Computed values

r2SCAN+U+rVV10 gives Cu2CoSbO5 (space group No. 5) a density of 6.29 g cm⁻³, a ΔE vs. competing phases of 88 meV per atom and a density of states at the Fermi energy of 0.26 per eV per atom.
DFT (r2SCAN) gives rhombohedral Cr2S3 (space group R-3) a bulk modulus B of 74 GPa.